Within r²SCAN, N on O's site in MgO (space group Fm-3m) (net spin 0 μB at charge +3 and 1 μB at charge +2) (remark: it has rearranged away from the named sites; the spin is unsure; one charge is never the lowest (negative U); one vibration describes it poorly; one charge would lose its carrier to a band; from an extrapolated curve; such values missed their lab check) is found to have a Huang–Rhys S of the final charge state +3 after a vertical transition at the geometry of charge state +2 of 21.
N_O in monoclinic zirconium dioxide (space group P2_1/c) (O site, CN = 3 (Zr), d_avg = 2.09 Å, M = 0 μB (q = +1), 1 μB (q = 0)) was studied in HISS (remark: one charge is never the lowest (negative U); a lower electronic state was found; one vibration describes it poorly; such values missed their lab check), where its Huang–Rhys S of the final charge state +1 after a vertical transition at the geometry of charge state 0 equals 32, its effective mode energy in charge state +1, one-dimensional +1/0 configuration coordinate equals 83 meV and its effective mode energy in charge state 0, one-dimensional +1/0 configuration coordinate equals 41 meV.